DFT results

Calculations on an O vacancy in the interfacial region of orthorhombic HfO2(100) on amorphous SiO2 (4.5 Å from interface 1 on the orthorhombic HfO2 side, site coordinated by 3 Hf) with HSE06 (remark: one site in one model; this method missed its lab check) yield a vertical transition level ε_v(+1 → 0) above the orthorhombic HfO2 valence band maximum of 5.22 eV, a relaxation energy after the vertical transition from charge +1 to 0 of 1.00 eV, a vertical transition level ε_v(0 → +1) above the orthorhombic HfO2 valence band maximum of 3.15 eV, a relaxation energy after the vertical transition from charge 0 to +1 of 1.07 eV and a mass-weighted distortion ΔQ (+1/0) of 3.9 amu^½ Å.